Simulation summary

Compound; Space group; Theory; Result
PtPdCoNi3; #160; PET-OMat-S (machine-learned potential); volume 12 Å³ per atom
B4As3P; #215; MGGAC; hole mass (harmonic mean over directions) 0.257 m_e